Calculations on the point defect W(i) in Bi2W2O9 (space group Pbcn) with hybrid DFT (HSE06) (remark: further charges may be stable) yield a double donor level (+/2+) above E_v of 2.78 eV and a double donor level (+/2+) below E_c of 0.79 eV.
Calculations on the point defect S(As) in Hf2RhIrAs2 (space group Pm) (on the 1b lattice site at 0.12, 0.5, 0.88) with r2SCAN with HSE06 band edges yield a donor level (0/+) above E_v of 0.56 eV and a donor level (0/+) below E_c of 0.00 eV.
Calculations on an Al(Si)-Al(Si) pair in silicon with DFT (r2SCAN) yield an acceptor level (−/0) above E_v of 0.24 eV and a double acceptor level (2−/−) above E_v of 0.83 eV.
Calculations on the point defect O(i) in K2NiF4-type Ba2ZrO4 with r2SCAN with HSE06 band edges (remark: further charges may be stable) yield a transition level (2−/0) above E_v of 2.46 eV and a transition level (2−/0) below E_c of 2.14 eV.